{"formula": "amorphous gallium-zinc oxide (1:1 Ga:Zn)", "case": "O atom (bonded to 2 Ga and 1 Zn; 3.61 Å from the defect) at interstitial H (charge -1; as H on metal; nearest metals Zn at 1.6 Å, Zn at 1.8 Å, Ga at 2.8 Å, Zn at 2.9 Å and Zn at 2.9 Å)", "xc": "r2SCAN", "remark": "such values missed their lab check; a learned potential made the glass; usually not the lowest form at this charge", "quadrupole coupling C_Q of ¹⁷O [MHz]": 4.04, "field-gradient asymmetry η": 0.45}
{"formula": "amorphous mixed oxide of indium, gallium and zinc in the atomic proportions 10:1:1", "case": "O atom (bonded to 3 In; to 3 In and 1 Zn without the defect; 2.15 Å from the defect) at an O vacancy with one H 3.6 Å away (charge -1; as H on metal; the missing O was bonded to 3 In and 1 Zn; the metals nearest to the vacant site are In at 1.7 Å, In at 2.0 Å, In at 2.3 Å, In at 3.5 Å and In at 3.9 Å)", "xc": "LAK on r2SCAN geometries", "remark": "such values missed their lab check; a learned potential made the glass; it may ionize in a larger cell; metals trap two of the electrons, and in HSE06 such forms are almost never as stable as charge +1", "quadrupole coupling C_Q of ¹⁷O [MHz]": 4.50}
{"formula": "amorphous mixed oxide of indium, gallium and zinc in the atomic proportions 1:2:1", "case": "O atom (bonded to 2 Ga and 1 Zn; to 2 Ga and 2 Zn without the defect; 3.15 Å from the defect) at an O vacancy (charge +2; the missing O was bonded to 2 Ga and 1 Zn; nearest metals Ga at 2.5 Å, Zn at 2.7 Å, Ga at 2.7 Å, Ga at 2.9 Å and Ga at 3.1 Å)", "xc": "LAK on r2SCAN geometries", "remark": "such values missed their lab check; a learned potential made the glass", "quadrupole coupling C_Q of ¹⁷O [MHz]": 4.28}
{"formula": "amorphous mixed oxide of indium, gallium and zinc in the atomic proportions 3:2:1", "case": "O atom (neighbours Ga at 1.81 Å (which has 4 O), Zn at 2.06 Å (5 O), In at 2.23 Å (6 O), In at 2.31 Å (6 O); 2.72 Å from the defect) at an O vacancy (charge +2; the missing O was bonded to 1 In, 2 Ga and 1 Zn; nearest metals Zn at 2.4 Å, Ga at 2.5 Å, In at 2.8 Å, Ga at 2.9 Å and Ga at 3.5 Å)", "xc": "HSE06 on r2SCAN geometries", "remark": "such values missed their lab check; a learned potential made the glass", "quadrupole coupling C_Q of ¹⁷O [MHz]": 2.81, "field-gradient asymmetry η": 0.42}
{"formula": "amorphous In-Ga-Zn oxide (In:Ga:Zn = 1:4:1)", "case": "O atom (bonded to 3 Ga; 2.46 Å from the defect) at an O vacancy holding one H (charge -1; as H on metal; the missing O was bonded to 1 In and 3 Ga; nearest metals Ga at 1.8 Å, Ga at 2.0 Å, In at 2.5 Å, Ga at 2.5 Å and Ga at 3.1 Å)", "xc": "HSE06 on r2SCAN geometries", "remark": "such values missed their lab check; a learned potential made the glass; metals trap two of the electrons, and in HSE06 such forms are almost never as stable as charge +1", "quadrupole coupling C_Q of ¹⁷O [MHz]": 4.91}
{"formula": "amorphous In-Ga-Zn oxide (In:Ga:Zn = 2:3:1)", "case": "O atom (bonded to 3 In; 3.86 Å from the defect) at an O vacancy holding two H (charge 0; as two H on metals; the missing O was bonded to 1 In and 2 Ga; nearest metals Ga at 2.0 Å, In at 2.1 Å, Ga at 2.5 Å, In at 3.0 Å and Ga at 3.4 Å)", "xc": "HSE06 on r2SCAN geometries", "remark": "such values missed their lab check; a learned potential made the glass", "quadrupole coupling C_Q of ¹⁷O [MHz]": 5.14}
{"formula": "amorphous In-Ga-Zn oxide (In:Ga:Zn = 1:1:4)", "case": "O atom (bonded to 1 In and 2 Zn at 1.84 to 2.13 Å), defect-free, quenched sample 5", "xc": "HSE06 on r2SCAN geometries", "remark": "such values missed their lab check; a learned potential made the glass", "quadrupole coupling C_Q of ¹⁷O [MHz]": 5.65}
{"formula": "amorphous indium-gallium oxide (2:1 In:Ga)", "case": "O atom (bonded to 3 In at 2.12 to 2.15 Å), non-defective cell, melt-quench realization 5", "xc": "r2SCAN", "remark": "such values missed their lab check; a learned potential made the glass", "quadrupole coupling C_Q of ¹⁷O [MHz]": 4.75, "field-gradient asymmetry η": 0.58}
{"formula": "amorphous mixed oxide of indium, gallium and zinc in the atomic proportions 3:1:1", "case": "O atom (bonded to 1 In and 2 Ga at 1.85 to 2.16 Å), non-defective cell, melt-quench realization 8", "xc": "r2SCAN", "remark": "such values missed their lab check; a learned potential made the glass", "quadrupole coupling C_Q of ¹⁷O [MHz]": 6.32, "field-gradient asymmetry η": 0.40}
{"formula": "amorphous indium-gallium oxide (1:2 In:Ga)", "case": "O atom (bonded to 1 In and 2 Ga; 3.88 Å from the defect) (the higher in coupling of 2 such) at an O vacancy holding two H (charge +2; as one H on metal and a hydroxyl; the missing O was bonded to 2 Ga; nearest metals Ga at 1.8 Å, Ga at 2.0 Å, Ga at 2.7 Å, In at 3.3 Å and In at 3.5 Å)", "xc": "HSE06 on r2SCAN geometries", "remark": "such values missed their lab check; a learned potential made the glass", "quadrupole coupling C_Q of ¹⁷O [MHz]": 5.61}
{"formula": "amorphous mixed oxide of indium, gallium and zinc in the atomic proportions 4:1:1", "case": "O atom (bonded to 3 In and 1 Ga; 2.97 Å from the defect) at interstitial H (charge +1; as a hydroxyl; nearest metals Ga at 2.3 Å, Ga at 2.6 Å, In at 2.7 Å, Zn at 3.2 Å and In at 3.2 Å)", "xc": "HSE06 on r2SCAN geometries", "remark": "such values missed their lab check; a learned potential made the glass", "quadrupole coupling C_Q of ¹⁷O [MHz]": -2.94}
{"formula": "amorphous In-Ga oxide (In:Ga = 1:1)", "case": "O atom (bonded to 3 Ga; 2.45 Å from the defect) at an O vacancy with one H 2.1 Å away (charge -1; as H on metal; the missing O was bonded to 1 In and 2 Ga; the metals nearest to the vacant site are Ga at 1.4 Å, In at 1.7 Å, Ga at 2.5 Å, Ga at 3.4 Å and Ga at 3.4 Å)", "xc": "r2SCAN", "remark": "such values missed their lab check; a learned potential made the glass; the structure isn't a minimum in HSE06; metals trap two of the electrons, and in HSE06 such forms are almost never as stable as charge +1", "quadrupole coupling C_Q of ¹⁷O [MHz]": 5.24, "field-gradient asymmetry η": 0.47}